Calculated properties

[HSE06 hybrid DFT] Mg2HfTiO6 in P4/mmm: calculated direct band gap = 2.624 eV
[HSE06 hybrid DFT] monoclinic O6Sc2SrZr in P21/c: calculated direct band gap = 4.499 eV